Computed values

Sc7BiTe2Se2 in P1, far pair by optB86b-vdW (remark: doubtful: it includes the strain energy of another functional's geometry) -> interaction energy of the pair (negative for attraction) -2.088 eV
Ge9S9AsSe8, 2D sheet, two solute atoms near each other by DFT-PBEsol (remark: doubtful: the cell's symmetry or starting geometry may have kept it from a lower structure) -> interaction energy of the pair (negative for attraction) -1.211 eV
Zn25Fe2Se27 in #160, dopants on mutually distant sites by MACE-MPA-0 (machine-learned potential) (remark: doubtful: the cells may differ in a second way, such as a distortion that only some of them made, so their differences needn't come from the stated change) -> interaction energy of the pair (negative for attraction) -0.014 eV
Sc7WSi16 in Cc, far pair by r2SCAN+SOC (remark: doubtful: it includes the strain energy of another functional's geometry) -> interaction energy of the pair (negative for attraction) 0.037 eV
Hf3Zr9Mo3C13F2 in #1, dopants on mutually distant sites by r2SCAN+SOC (remark: doubtful: it includes the strain energy of another functional's geometry) -> interaction energy of the pair (negative for attraction) -0.734 eV
Ga2Al9InP6Sb6 in #6, dopants on mutually distant sites by CHGNet 0.3.0 (machine-learned potential) -> interaction energy of the pair (negative for attraction) 0.007 eV
Ba2Sr2Ge2AsSe7 in #1, two solute atoms near each other by HISS (remark: doubtful: it includes the strain energy of another functional's geometry) -> interaction energy of the pair (negative for attraction) -1.010 eV
In7Al28As12S2Sb21 in P1, middle pair by BEEF-vdW (remark: doubtful: it includes the strain energy of another functional's geometry) -> interaction energy of the pair (negative for attraction) 0.268 eV
Ga7NiSb8 in #115, dopants on mutually distant sites by PET-OMat-S+D3(BJ) (machine-learned potential) -> interaction energy of the pair (negative for attraction) 0.060 eV
Ti11PdIr4 in #5, intermediate pair by HSEsol (remark: doubtful: it includes the strain energy of another functional's geometry) -> interaction energy of the pair (negative for attraction) 0.102 eV
Pd11SiIn4 in #5, dopants on mutually distant sites by DFT-r2SCAN (remark: doubtful) -> interaction energy of the pair (negative for attraction) -0.205 eV
Ta2PTe7I2 in P1, far pair by MACE-MPA-0+D3(BJ) (machine-learned potential) (remark: doubtful) -> interaction energy of the pair (negative for attraction) -0.167 eV
La6Cu3Zn10In2Ga9 in P2, close pair by DFT (LDA) (remark: doubtful: it includes the strain energy of another functional's geometry) -> interaction energy of the pair (negative for attraction) 0.097 eV
Sc4In2Al2ON7 in #8, two solute atoms near each other by N12 (remark: doubtful: it includes the strain energy of another functional's geometry) -> interaction energy of the pair (negative for attraction) 0.344 eV
TaNb7C4 in Cm, close pair by DFT-HSE06 (remark: doubtful: it includes the strain energy of another functional's geometry) -> interaction energy of the pair (negative for attraction) -0.077 eV
Sc2Cu2Hf2AsS7 in #1, two solute atoms near each other by DFT-HSE06 (remark: doubtful: it includes the strain energy of another functional's geometry) -> interaction energy of the pair (negative for attraction) -1.730 eV